| Formula | Method | Remark | Thermodynamic threshold energy at 0 K [eV] |
|---|---|---|---|
| the gas-phase dissociative ionization e⁻ + Mg(NMe2) → Mg⁺ + NMe2 + 2 e⁻ | B2GP-PLYP-D3(BJ)//ωB97X-D3(BJ) | not checked against measurements | 8.85 |
| gas-phase O⁺ formation via e⁻ + BO → B + O⁺ + 2e⁻ | r²SCAN-D4//ωB97X-D3(BJ) | not checked against measurements | 22.26 |